Computed values

According to scalar-relativistic CCSD(T), an isolated neutral Ag–Os atom pair (lowest electronic state found, relative to the separate atoms) (remark: not checked against measurements) has a V(r = 0.4 Å) of 7981.4 eV and a V(r = 1 Å) of 260.9 eV.